{"formula": "AlLa2Se", "sg": "No. 63", "xc": "r²SCAN+rVV10", "mean Bader basin volume V_Bader of La [Å3]": 25.9, "mean Bader basin volume V_Bader of Al [Å3]": 31.0, "mean Bader basin volume V_Bader of Se [Å3]": 34.0}
{"formula": "Pu2AcK3Te6", "sg": "No. 12", "xc": "r²SCAN+rVV10", "magnetic moment per atom [Bohr magnetons per atom]": 0.00}
{"formula": "orthorhombic perovskite GaGdO3", "xc": "DFT-HSE06", "calculated direct gap Eg^dir [eV]": 5.73}
{"formula": "ScHgCsTe3", "sg": "No. 63", "xc": "r²SCAN+rVV10", "calculated lowest direct bandgap including spin-orbit interaction [eV]": 0.82}
{"formula": "Mo2W3Nb3", "sg": "No. 71", "xc": "DFT-r2SCAN", "volume-normalized absorption cross section of a small nanosphere in water (400–700 nm) [μm²/μm³]": 11, "volume-normalized absorption cross section of a small nanosphere in water (700–1350 nm) [μm²/μm³]": 3.9}
{"formula": "IrMgY4", "sg": "No. 216", "xc": "DFT-r2SCAN", "shear modulus μ [GPa]": 23.0, "Young's modulus [GPa]": 60.8, "Poisson ratio (ν)": 0.32, "mass density [g/cm3]": 5.79, "bulk modulus −V(∂P/∂V) [GPa]": 57.9, "AU": 0.09}
{"formula": "LBO (LiB3O5)", "sg": "Pna21", "xc": "DFT-r2SCAN", "bulk modulus B [GPa]": 88}
{"formula": "Ag3CaSr", "sg": "No. 63", "xc": "DFT-r2SCAN", "Sr 4d partial density of states at the Fermi level per eV per Sr atom": 0.53, "Ca 3d partial density of states at the Fermi level per eV per Ca atom": 0.48, "Ag 4d partial density of states at the Fermi level per eV per Ag atom": 0.028}
{"formula": "Rh2YLa", "sg": "No. 123", "xc": "DFT-r2SCAN", "per-atom electron population of the occupied Rh(4d) states": 8.4, "band center ε_4d − EF of occupied Rh states [eV]": -2.21}
{"formula": "U2Gd4O11", "sg": "No. 5", "xc": "r²SCAN+U", "E_hull [meV atom⁻¹]": 50, "mass density [g/cm3]": 8.88}
{"formula": "ordered CaMg0.5Zn1.5", "sg": "No. 166", "xc": "DFT-r2SCAN", "average Bader charge of Ca [e]": 1.27, "average Bader charge of Mg [e]": 1.14, "average Bader charge of Zn [e]": -1.23}
{"formula": "Zn2Pd3Zr", "sg": "No. 123", "xc": "DFT-r2SCAN", "slope of ln(magnetic moment) vs. ln(volume)": 1.28, "bulk modulus −V(∂P/∂V) [GPa]": 152}
{"formula": "C13H14AgClN2O4S2", "sg": "No. 2", "xc": "r²SCAN+rVV10 shifted to the HSE06 gap", "refractive index extrapolated to infinite wavelength": 1.82, "electronic dielectric constant": 3.31, "RI at 589 nm": 1.87, "long-wavelength birefringence": 0.328, "birefringence at 589 nm": 0.371, "constringence": 21}
{"formula": "ordered Sr0.25Ca0.75Al2", "sg": "No. 160", "xc": "DFT-r2SCAN", "ρλ along the worst axis [×10⁻¹⁶ Ω m²]": 13.5}
{"formula": "ZnFeCr2N", "sg": "No. 123", "xc": "DFT-r2SCAN", "ε′(633 nm)": 0.70, "Im(ε) at 633 nm": 18}
{"formula": "Ru7Zr4As6", "sg": "No. 229", "xc": "DFT-r2SCAN", "V/N [Å³ per atom]": 15.8}